1. amorphous InGaZnO4 with a low mass density of 5.24 g cm⁻³, O atom (bonded to 3 In and 1 Zn; 3.37 Å from the defect) at an O vacancy holding one H (charge -1; as H on metal; the missing O was bonded to 2 In and 1 Zn; nearest metals In at 1.6 Å, In at 1.8 Å, Zn at 2.2 Å, Zn at 2.6 Å and In at 3.4 Å): r2SCAN (remark: not checked against measurements; a learned potential made the glass; metals trap two of the electrons, and in HSE06 such forms are almost never as stable as charge +1; without the cell's charged background, about 0.2 eV higher per unit of positive charge; with the core hole its sign may differ) initial-state O 1s binding-energy shift (relative to its element's mean in the defect-free film) -0.72 eV, initial-state O 1s binding-energy shift (relative to the same atom without the defect) -0.43 eV